DFT (PBEsol) run on indium sulfide (InS), atomically thin sheet, using the InSe cell parameters finished: min. optical phonon freq. at Γ (imag. as negative) = 42.43 1/cm